Calculated properties

Formula & System & Theory & Remark & Result \\
\hline
reactant-side complex along the gas-phase abstraction path from ZrF₄ + SiCl₃ to ZrF₃ + SiCl₃F & multiplicity: doublet & PBE0-D3(BJ)//ωB97X-D3(BJ) & not checked against measurements & H(298 K) − ΣH(free reactants, 298 K) -16.0 kJ mol⁻¹ \\
a-Si₃N₄ (4.3 F nm⁻², 4.3 NH nm⁻²) & etch step (*N)SiF3 + CF4(g) → *N(CF3) + SiF4(g) (CF4 breaking the last Si-N back bond; once the site has reacted with 2 HF), initial d(Si-F) = 1.57, 1.58, 1.58 Å and d(Si-N) = 1.67 Å at the reacting Si, 1.67 Å bond broken, cell area 1.16 nm² & r2SCAN+rVV10 & its edge-sharing tetrahedra may be unusually reactive; one patch of a glass that a learned potential made; one site of one small amorphous model; the surface is metastable, as it has a lower form & highest occupied orbital energy ε_HOMO of the slab relative to E_vac (post-step, any volatile product removed) -6.36 eV; lowest unoccupied orbital energy ε_LUMO of the slab relative to E_vac (post-step, any volatile product removed) -2.09 eV; Δμ⊥ per cell (outward positive, post-step minus pre-step surface, any gas product gone) -0.10 e Å \\
Nb₂O₅ (amorphous) & reaction Nb-O + NH3 → Nb-NH2 + H-O of one molecule with one Nb-O bond, pre-reaction complex at a representative 2 Å Nb–O bond, attacked Nb coordinated by 6 O, leaving O by 2 Nb at 148° to that bond & r2SCAN+rVV10 & a learned potential made the glass; other bonds change too & Nb···O separation of the attacked centre and the leaving atom 1.98 Å; interatomic distance from the attacked Nb center to the N of the reacting molecule 4.91 Å; N–H distance (N from the molecule, H the transferred atom) 1.02 Å; d(O_leaving–H_transferred) 5.03 Å \\
Ru(0001), with a full layer of H in fcc hollows & N atom (in C12H33HfN4, which has no bond to the surface; bonded to H, 2 C and Hf) of reacted Hf(NEtMe)4 (turned into C12H33HfN4 (with H from the slab, with no bond to the surface)), coverage 0.63 per nm² & PBEsol ΔSCF on r2SCAN+rVV10 geometries & its lab check passed, but had no case like this; other products may be lower; the hole is probably overscreened in this small cell & N 1s binding energy (referenced to the Fermi level, calibrated to one measured line) 400.49 eV \\
cleavage of AlH₂(CH₃)* into AlH(CH₃)* and H* on the Al/Cu-terminated (101) surface of θ-phase CuAl₂ & - & r2SCAN+rVV10//rev-vdW-DF2 & this method puts whole depositions too far uphill & reaction energy for separately adsorbed reactants and products -0.26 eV \\
amorphous In-Ga-Zn oxide (In:Ga:Zn = 2:1:2) & Ga atom (with a share of the trapped electrons; neighbours O at 1.94, 1.96 and 1.97 Å; nearest metal Zn at 2.61 Å; 1.34 Å from the defect) at an O vacancy (charge 0; the missing O was bonded to 2 Ga and 1 Zn; nearest metals Ga at 1.3 Å, Zn at 1.9 Å, Ga at 2.7 Å, Zn at 2.8 Å and In at 3.4 Å) & LAK on r2SCAN geometries & such values missed their lab check; a learned potential made the glass; includes a lasting rearrangement of the glass & C_Q (e²qQ/h) of ⁷¹Ga -24.6 MHz; quadrupolar asymmetry 0.12 \\
the reaction H2* → 2 H* on Ir(211) precovered with 2.2 (Cp) per nm² & 1.82 nm² cell & r2SCAN+rVV10//rev-vdW-DF2 & not checked against measurements; it may split as it lands & reaction energy for separately adsorbed reactants and products -1.25 eV \\
amorphous In-Ga oxide (In:Ga = 1:2) & O atom (bonded to 3 In and 1 Ga; 2.67 Å from the defect) at interstitial H (charge -1; as H on metal; nearest metals Ga at 1.7 Å, In at 1.9 Å, Ga at 3.1 Å, Ga at 3.2 Å and In at 3.2 Å) & r²SCAN & not checked against measurements; a learned potential made the glass; usually not the lowest form at this charge; includes a lasting rearrangement of the glass; without the cell's charged background, about 0.2 eV higher per unit of positive charge; with the core hole its sign may differ & initial-state O 1s core-level binding energy shift relative to the O average in the defect-free film 0.33 eV; initial-state oxygen 1s core-electron binding energy minus that of the same atom without the defect 0.28 eV \\